Simulation summary

A defect pair of titanium substituting for zirconium and yttrium substituting for zirconium (Ti_Zr–Y_Zr) in baddeleyite (ZrO2) (charge 0, spin 1/2, about C1 symmetry, nucleus: Zr with 7 O at 2.01 to 2.35 Å, 2.19 Å from the atom with the most spin) was studied in r²SCAN on HSE06 geometries (remark: a lower, rearranged state exists), where its ⁹¹Zr quadrupole coupling constant C_Q equals -36.7 MHz and its atomic spin population (Voronoi partitioning) equals -0.014 electrons. Within DFT-HSE06, a defect pair of aluminum substituting for hafnium and scandium substituting for hafnium (Al_Hf–Sc_Hf) in ZrHfO4 in Pc, #7 (polar orthorhombic phase, Hf and Zr in alternate (001) planes, charge -1, spin 1/2, about C1 symmetry, nucleus: Zr with 7 O at 2.02 to 2.33 Å, 2.33 Å from the atom with the most spin) (remark: this charge is never the stable one) is found to have a ⁹¹Zr quadrupole coupling constant C_Q of -45.6 MHz, an asymmetry parameter η of 0.58, an atomic spin population (Voronoi partitioning) of -0.007 electrons, a l = 0 projected spin population in the atom's PAW sphere of -0.001 electrons and an integrated d spin density inside the atomic PAW sphere of -0.005 electrons.